{"formula": "KHCl₂", "sg": "R-3m", "xc": "mBJ", "calculated band gap [eV]": 8.15}